At the SevenNet-l3i5 (machine-learned potential) level, ordered W0.5Mo0.5Pt (P4/mmm) (remark: without LO-TO splitting) shows a highest zone-center phonon frequency of 229 cm⁻¹.